First-principles data

According to r²SCAN+rVV10, GaAl2MoTe6 (Pnma) has a net spin moment of 0.00 μB per atom.
According to r2SCAN, orthorhombic Sc₂Ir₅AlB₂ (Cmmm) has a net spin moment of 0.00 μB per atom.
According to r2SCAN, Ta2Au2Ge (P4/m) has a net spin moment of 0.00 μB per atom.
According to r2SCAN, Mn4Rh2AlGe (I4mm) has a net spin moment of 0.22 μB per atom.
According to r2SCAN, tetragonal CeRuB₄ (P4/mmm) has a net spin moment of 0.00 μB per atom.
According to r²SCAN+rVV10, orthorhombic ZrSnO₃ (Pca2₁) has a net spin moment of 0.00 μB per atom.
According to PBEsol, Sc2Mn3Co (P63/mmc) has a net spin moment of 0.00 μB per atom.
At the r²SCAN+U level, monoclinic BaCuB₂O₅ (C2) (remark: the magnetic order is undecided) shows a net spin moment of 0.11 μB per atom.
According to r2SCAN, SrHf2O5 (Fddd) has a net spin moment of 0.00 μB per atom.
At the r2SCAN level, triclinic Sr₂MoOS₃ (P1) shows a net spin moment of 0.00 μB per atom.
At the r²SCAN+rVV10 level, SnCF8 (P21/c) shows a net spin moment of 0.00 μB per atom.
At the HSE06 level, Cs4TlAgMn2Cl12 (Cmmm) (remark: the magnetic order is undecided) shows a net spin moment of 0.40 μB per atom.
According to r²SCAN+rVV10, tetragonal Ge₂SiS₆ (I-42d) has a net spin moment of 0.00 μB per atom.
At the r2SCAN level, BaN2 (C2/c) shows a net spin moment of 0.00 μB per atom.
According to r2SCAN, FeAlB (Cmcm) has a net spin moment of 0.49 μB per atom.
According to r2SCAN, monoclinic MgNi₂Pd₉Te₂ (C2/m) (remark: the magnetic order is undecided) has a net spin moment of 0.16 μB per atom.
According to r2SCAN, orthorhombic IrPtInSb (Pmn2₁) has a net spin moment of 0.00 μB per atom.
At the r2SCAN level, Li2Sc3Cr3O6(CO3)4 (P-1) (remark: the magnetic order is undecided) shows a net spin moment of 0.00 μB per atom.
According to r2SCAN, monoclinic AgScIr₂O₆ (C2/m) (remark: the magnetic order is undecided) has a net spin moment of 0.20 μB per atom.
At the r²SCAN+rVV10 level, tetragonal CaMg₄Te₅ (I-4) shows a net spin moment of 0.00 μB per atom.
At the r²SCAN+U+rVV10 level, orthorhombic Zn₂MnSnO₆ (P222₁) shows a net spin moment of 0.00 μB per atom.
At the r2SCAN level, orthorhombic Ti₅Hg (Pmmn) (remark: the magnetic order is undecided) shows a net spin moment of 0.00 μB per atom.
At the r2SCAN level, cubic Gd₂Nb₂O₇ (Fd-3m) (remark: the magnetic order is undecided) shows a net spin moment of 0.00 μB per atom.
According to r2SCAN, FeCo4Ge (C2/m) has a net spin moment of 1.61 μB per atom.
According to PBEsol, TiCoPd2 (P4mm) (remark: the magnetic order is undecided) has a net spin moment of 0.20 μB per atom.
At the r2SCAN level, monoclinic Re₃Tc₅OsGe (Pm) shows a net spin moment of 0.00 μB per atom.
At the r2SCAN level, L12 PdAu3 (Pm-3m) shows a net spin moment of 0.00 μB per atom.
According to HSE06, tetragonal K₂Ag₄CdF₁₆ (P422) has a net spin moment of 0.00 μB per atom.
According to r2SCAN, cubic ScCu₃ (Pm-3m) has a net spin moment of 0.00 μB per atom.
According to r2SCAN, tetragonal Sr₂Mn₃ZnGe₄ (P-4m2) has a net spin moment of 0.39 μB per atom.
According to r2SCAN, monoclinic SrAu₄S₃ (C2/m) has a net spin moment of 0.00 μB per atom.
At the r2SCAN level, Cu5NbO4 (P2/c) (remark: the magnetic order is undecided) shows a net spin moment of 0.00 μB per atom.